First-principles data

| crystal | symmetry | case | method | substitution energy [eV] |
|---|---|---|---|---|
| SrCa3Sn4O12 | Pm, #6 | Al atom occupying a Sn lattice site (site 2 of 2), 1-in-8 replacement | PET-OMat-S (machine-learned potential) | -1.63 |